Crystal; Case; Functional; Result
Ge substituting for one Ru atom at a depth of 0.7 Å in Ru(101̄0); Ge shifts off the site during geometry optimization; rev-vdW-DF2; "Δz of Ge from the topmost clean-surface atoms (positive outward) 0.15 Å; Ge offset from the lattice site 0.84 Å; minimum Ge–Ru interatomic distance 2.56 Å; Bader net atomic charge Q(Ge) 0.15 e; largest shift in a host atom's position 0.03 Å"
Si-terminated PtSi(011) slab with Ge substituted at one Si site 5.1 Å below the surface; b < a < c setting; rev-vdW-DF2; "Δz of Ge from the topmost clean-surface atoms (positive outward) -5.06 Å; Ge offset from the lattice site 0.03 Å; minimum Ge–Pt interatomic distance 2.52 Å; minimum Ge–Si interatomic distance 2.93 Å; Bader net atomic charge Q(Ge) 0.58 e; largest shift in a host atom's position 0.09 Å"